Computed values

crystal	case	functional	remark	result
beta-Si$_3$N$_4$	complex of a Si antisite on the N site and a Mg dopant on a Si site (Si$_\text{N}$–Mg$_\text{Si}$), charge -2, spin 1/2, on the N site with 3 Si at a mean 1.74 Å, about Cs symmetry, nucleus: Si with 3 N at 1.76 to 1.78 Å and 1 Si at 2.21 Å, 2.21 Å from the atom with the most spin, mean of 2 alike	HSE06 hybrid DFT	the isotropic part lacks core polarization	principal ²⁹Si hyperfine value (smallest in size) 17.0 MHz; principal ²⁹Si hyperfine value (middle in size) 23.5 MHz; principal ²⁹Si hyperfine value (largest in size) 25.8 MHz
zinc-blende BAs	migration of the Be interstitial, path: the lowest for long-range travel, charge +2	HSE06 hybrid DFT	not checked against measurements	migration barrier 1.30 eV; migration volume (positive if pressure raises the barrier) 2.6 Å³; slope of the migration barrier with tensile biaxial strain in the (001) plane -36 meV/%; slope of the migration barrier with tensile strain under uniaxial stress along [110] (minimum over orientations) -27 meV/%; slope of the migration barrier with tensile strain under uniaxial stress along [110] (maximum over orientations) -8 meV/%